{"compound": "earliest transition state on the aqueous H2O2 oxidation path of the Si-Ge bond of the SiGe cluster Si(GeH3)(OH)F-GeH3", "system": "3 further explicit waters, etchant at 1 mol/L, multistep oxidation; at this point: Si-O forms and H transfer", "method": "ωB97M-V/SMD//B3LYP-D4", "WBI(Si–Ge_leaving)": 0.90, "intrinsic atomic orbital partial charge on the central silicon atom [e]": 1.17, "intrinsic atomic orbital (IAO) charge of the departing germanium [e]": 0.16, "Wiberg bond order (WBO) of the forming silicon–oxygen bond": 0.36}
{"compound": "second intermediate in the aqueous cleavage of the Si-Ge bond of Si(GeH3)3-GeH3 (a cluster model of SiGe) by F⁻ with NH4⁺", "system": "3 further explicit waters, etchant at 1 mol/L, its parts already together, associative path; at this point: with the bond broken and a new group on the center", "method": "ωB97M-V/SMD//B3LYP-D4", "WBI(Si–Ge_leaving)": 0.06, "intrinsic atomic orbital partial charge on the central silicon atom [e]": 0.62, "intrinsic atomic orbital (IAO) charge of the departing germanium [e]": -0.32, "new-bond Si–F Wiberg index": 0.54}